compound  symmetry  case  functional  computed E_gap [eV]
SrGeP2O8  C2/m  -0.5% uniaxial strain along [010]  RS-DDH  8.28